DFT results

B2 RhY (#221), -0.75% uniaxial strain along [001] by PBEsol => mean density of states in a window of roughly ±0.2 eV centred on EF 0.516 states/eV per atom, E_strain -0.109 meV atom⁻¹, uniaxial stress (tension positive) -0.094 GPa
Co-Ag-Cu compound CoAgCu2 (#65) by PBE => mean density of states in a window of roughly ±0.2 eV centred on EF 0.851 states/eV per atom, Fermi-surface average of vF 2.982 10⁵ m/s, spin polarization near the Fermi level -66.81 %, largest local spin magnetic moment μ_spin 1.574 μ_B, Drude plasma energy ħω_p averaged over directions 5.843 eV, ρ0λ averaged over transport directions 8.737 10⁻¹⁶ Ω m²
ZrMoN2 (P-3m1) by PBE+SOC => mean density of states in a window of roughly ±0.2 eV centred on EF 0.321 states/eV per atom, Fermi-surface average of vF 3.412 10⁵ m/s
Hf2Nb2TiC5 (I4mm) by SCAN => mean density of states in a window of roughly ±0.2 eV centred on EF 0.257 states/eV per atom
tin germanide SnGe2 (#58) by r²SCAN => mean density of states in a window of roughly ±0.2 eV centred on EF 0.351 states/eV per atom
Mn2RuCo (Pmmm) by LDA => mean density of states in a window of roughly ±0.2 eV centred on EF 1.714 states/eV per atom, Fermi-surface average of vF 2.459 10⁵ m/s, spin polarization near the Fermi level 4.86 %, largest local spin magnetic moment μ_spin 1.703 μ_B
ordered GaSbSe1.5Te1.5 (#8) by PBE+D3(BJ) => mean density of states in a window of roughly ±0.2 eV centred on EF 0.177 states/eV per atom
GeSiCSn (#160), +1% uniaxial strain along [0001] by rSCAN => mean density of states in a window of roughly ±0.2 eV centred on EF 0.028 states/eV per atom
zinc bismuth titanium oxide ZnBi2TiO6 (#123) by PBE => mean density of states in a window of roughly ±0.2 eV centred on EF 0.064 states/eV per atom, relative energy E_rel (reference: P4mm structure) 222.0 meV atom⁻¹
Sr-Sn compound SrSn3 (#221) by PBE+D3(BJ) (remark: doubtful) => mean density of states in a window of roughly ±0.2 eV centred on EF 0.342 states/eV per atom, Fermi-surface average of vF 5.173 10⁵ m/s
lithium tantalum telluride Li2TaTe2 (#115) by PBE => mean density of states in a window of roughly ±0.2 eV centred on EF 0.804 states/eV per atom
K-Mg-Nd-Hg compound KMgNdHg (#216) by MS2 => mean density of states in a window of roughly ±0.2 eV centred on EF 2.156 states/eV per atom, Fermi-surface average of vF 1.689 10⁵ m/s, spin polarization near the Fermi level 53.50 %, largest local spin magnetic moment μ_spin 3.293 μ_B
V2MnFe (P4/mmm) by LAK (remark: doubtful) => mean density of states in a window of roughly ±0.2 eV centred on EF 0.490 states/eV per atom, Fermi-surface average of vF 3.961 10⁵ m/s, spin polarization near the Fermi level 54.03 %, largest local spin magnetic moment μ_spin 2.567 μ_B
Pr-Y compound PrY (#166) by WC (remark: not the ground state) => mean density of states in a window of roughly ±0.2 eV centred on EF 6.325 states/eV per atom, Fermi-surface average of vF 0.770 10⁵ m/s, spin polarization near the Fermi level 78.20 %, largest local spin magnetic moment μ_spin 2.243 μ_B
PtNiSi2 (Pmc21) by SCAN => mean density of states in a window of roughly ±0.2 eV centred on EF 0.240 states/eV per atom
Pd2BaCSe (#99), -1% biaxial strain in the (100) plane by PBEsol => mean density of states in a window of roughly ±0.2 eV centred on EF 0.357 states/eV per atom, E_strain 1.464 meV atom⁻¹, average in-plane normal stress (+ tensile, − compressive) -1.038 GPa
SnCd2Se2Te (#156), at 1.5 GPa by PBE => mean density of states in a window of roughly ±0.2 eV centred on EF 0.135 states/eV per atom
Ni-Cu compound Ni3Cu (#65) by BLYP => mean density of states in a window of roughly ±0.2 eV centred on EF 1.279 states/eV per atom, Fermi-surface average of vF 2.735 10⁵ m/s, spin polarization near the Fermi level -67.38 %, largest local spin magnetic moment μ_spin 0.585 μ_B
TaVSe2 (R-3m) by TPSS (remark: doubtful) => mean density of states in a window of roughly ±0.2 eV centred on EF 1.083 states/eV per atom, Fermi-surface average of vF 3.411 10⁵ m/s
Pd2NiSi6 (I4/mmm) by PBEsol => mean density of states in a window of roughly ±0.2 eV centred on EF 0.324 states/eV per atom
lanthanum rhodium silicide LaRhSi3 (#107) by optB88-vdW => mean density of states in a window of roughly ±0.2 eV centred on EF 0.364 states/eV per atom
titanium tantalum carbide TiTaC2 (#166), +1% biaxial strain in the (0001) plane, other dimensions held by PBEsol => mean density of states in a window of roughly ±0.2 eV centred on EF 0.300 states/eV per atom, Fermi-surface average of vF 6.643 10⁵ m/s, E_strain 4.576 meV atom⁻¹, average in-plane normal stress (+ tensile, − compressive) 7.025 GPa
SbP2 (P21/m) by PBE+D3(BJ) => mean density of states in a window of roughly ±0.2 eV centred on EF 0.381 states/eV per atom
PdNiGeSi (P21/m) by r²SCAN => mean density of states in a window of roughly ±0.2 eV centred on EF 0.351 states/eV per atom
rock-salt LaSb, -2% biaxial strain in the (001) plane by WC+SOC => mean density of states in a window of roughly ±0.2 eV centred on EF 0.160 states/eV per atom, Fermi-surface average of vF 4.672 10⁵ m/s
Mg-Sn-Bi compound MgSnBi2 (#160) by PBE (remark: doubtful) => mean density of states in a window of roughly ±0.2 eV centred on EF 0.199 states/eV per atom
strontium lead niobium oxide Sr2PbNbO6 (#123) by r²SCAN => mean density of states in a window of roughly ±0.2 eV centred on EF 0.084 states/eV per atom
Co-Ni-Sn compound CoNiSn2 (#58) by PBEsol => mean density of states in a window of roughly ±0.2 eV centred on EF 0.622 states/eV per atom
Sn2Si2CGe3 (#160) by PBEsol => mean density of states in a window of roughly ±0.2 eV centred on EF 0.090 states/eV per atom
Li-Ag-Sn compound Li2AgSn (#225) by RPBE => mean density of states in a window of roughly ±0.2 eV centred on EF 0.306 states/eV per atom, Fermi-surface average of vF 10.24 10⁵ m/s, G_Hill 19.04 GPa, E_Hill 49.01 GPa, elastic modulus C11 46.42 GPa, elastic modulus C12 34.37 GPa
zirconium tantalum tin selenide ZrTaSnSe6 (#156), +1% uniaxial strain along [11-20], other dimensions held by LDA => mean density of states in a window of roughly ±0.2 eV centred on EF 0.316 states/eV per atom
iridium nickel silicide IrNi2Si6 (#164) by PBE => mean density of states in a window of roughly ±0.2 eV centred on EF 0.281 states/eV per atom